r²SCAN+D3(BJ) predicts that AuCl6Zr (space group P-1, #2) (-1% biaxial strain in the (010) plane) has a volume per atom of 24.8 Å3/atom.
HSE06 predicts that Ga2AlP2Bi (space group Imm2) (remark: doubtful) has a calculated band gap of 0.76 eV.
PET-MAD-S 1.6 (machine-learned potential) predicts that Cu2In2SSe3 (space group C2, #5) has a modulus of rigidity (Hill average) of 21.86 GPa, a polycrystalline Young's modulus (Hill) of 58.51 GPa, a VRH Poisson's ratio of 0.339, a speed of sound (longitudinal, polycrystalline) of 4.042 km s⁻¹, a transverse elastic wave velocity in the polycrystal of 1.996 km s⁻¹ and a Debye temperature from elastic constants of 232.3 K.
PET-OMAD-S (machine-learned potential) predicts that As3Cs2K2Mg4Sb (space group I4mm, #107) has a min. optical phonon freq. at Γ (imag. as negative) of 51.58 1/cm.
PET-OMat-S (machine-learned potential) gives Al2As4Ca2Sr (space group C2/m, #12) (remark: without LO-TO splitting) a maximum zone-center phonon frequency (no LO-TO splitting) of 362 1/cm.
r²SCAN+D3(BJ) gives TiSnPtS6 (space group R3) (at 2 GPa) a volume per atom of 19.7 Å3/atom.
r²SCAN+D3(BJ)-ATM predicts that HfLu2O5 (space group C2/c, #15) (remark: doubtful: it includes the strain energy of another functional's geometry) has a formation energy of -3.83 eV atom⁻¹.
MS2 gives Ba3O9SrTa2 (space group P-3m1, #164) (+1% biaxial strain in the (0001) plane) a calculated band gap of 3.55 eV.